According to r2SCAN, a neutral Ga vacancy (13-fold site) in BaRhPt2Ga4 in R-3m (32-atom cell) has an average displacement of first-nearest-neighbor atoms away from the defect site of -0.033 angstrom and a largest displacement magnitude among host-lattice atoms of 0.164 angstrom.

At the r2SCAN level, the neutral V_P defect in Bi1 In2 P1 in I-42d (32-atom cell) shows an average displacement of first-nearest-neighbor atoms away from the defect site of -0.303 angstrom and a largest displacement magnitude among host-lattice atoms of 0.304 angstrom.

At the PBEsol level, the neutral U_Os defect in UOs3B2 (uranium osmium boride) in P6/mmm (36-atom cell) shows an average displacement of first-nearest-neighbor atoms away from the defect site of 0.045 angstrom and a largest displacement magnitude among host-lattice atoms of 0.391 angstrom.

At the r2SCAN level, the neutral Co_Ni defect in Ti2CoNiSi2 (titanium cobalt nickel silicide) in Pmc21 (24-atom cell) shows an average displacement of first-nearest-neighbor atoms away from the defect site of -0.011 angstrom and a largest displacement magnitude among host-lattice atoms of 0.040 angstrom.